First-principles data

| Formula | Space group | System | Functional | Remark | Formation enthalpy [eV] |
|---|---|---|---|---|---|
| demicheleite-(Br) (BiSBr) | Pnma | neutral S vacancy, 24-atom cell, from the pure elements | PBE+D3(BJ) | - | 1.74 |
| alpha-Li2O | - | Vac_{O}^× defect, 48-atom supercell, Li-rich conditions | PBE | doubtful: it includes the strain energy of another functional's geometry | 1.19 |